LaNpO4(OH)2 [P-1] | r2SCAN | avg. Bader vol. (La) 19.4 Å3 | avg. Bader vol. (Np) 13.5 Å3 | avg. Bader vol. (O) 15.9 Å3 | avg. Bader vol. (H) 2.2 Å3